Q: What does ωB97X-D3(BJ) give for gaseous Co(SiH3)(CO)3⁻ (doublet, anion of: tricarbonyl(silyl)cobalt)?
A: The Hirshfeld charge on Co is -0.17 e, the silyl Hirshfeld charge is -0.27 e, the Hirshfeld partial charge on each coordinated CO is -0.18 e, the Hirshfeld N_α − N_β for the Co atom is 0.75, the Hirshfeld spin population of the silyl group is 0.02 and the Hirshfeld spin population ρ_s of each carbonyl is 0.08.

Task: estimate the ωB97X-D3(BJ) result for gaseous CoBr3⁻ (quartet, anion of: cobalt tribromide).
Answer: Hirshfeld charge on Co 0.22 e, Hirshfeld partial charge on each bromine atom -0.41 e, Hirshfeld N_α − N_β for the Co atom 2.68 and Hirshfeld atomic spin population of each Br 0.11